mBEEF gives PtAgBi<sub>2</sub> (10-10) in P-3m1 (3.8 Å thin film) (remark: doubtful: it includes the strain energy of another functional's geometry) a γ<sub>surf</sub> of 0.4 J/m^2. HSEsol gives Li<sub>2</sub>TeF<sub>6</sub> (10-11) in P-31m (9.6 Å thin film) (remark: doubtful: it includes the strain energy of another functional's geometry) a γ<sub>surf</sub> of 0.2 J/m^2. DFT-PBEsol predicts that the (10-10) surface of BaY2S3 in P-3m1 (10.3 Å film) has a γ<sub>surf</sub> of 1.3 J/m^2. DFT (LDA) gives CrRh<sub>2</sub> (010) in Cmcm (13.7 Å thin film) (remark: doubtful: it includes the strain energy of another functional's geometry) a γ<sub>surf</sub> of 3.4 J/m^2. MACE-MPA-0 (machine-learned potential) predicts that Cs<sub>2</sub>AgFeCl<sub>6</sub> (110) in Fm-3m (7.1 Å thin film) (remark: not the ground state) has a γ<sub>surf</sub> of 0.1 J/m^2. DFT-r2SCAN gives CrAs<sub>2</sub> (110) in C2/m (8.8 Å thin film) (remark: doubtful) a γ<sub>surf</sub> of 1.0 J/m^2. GAM predicts that CaRhSiN (100) in P4/nmm (7.7 Å thin film) (remark: doubtful: it includes the strain energy of another functional's geometry) has a γ<sub>surf</sub> of 1.2 J/m^2. HISS gives CsCaSbBr<sub>6</sub> (11-20) in P312 (14.7 Å thin film) (remark: doubtful: it includes the strain energy of another functional's geometry) a γ<sub>surf</sub> of 0.1 J/m^2.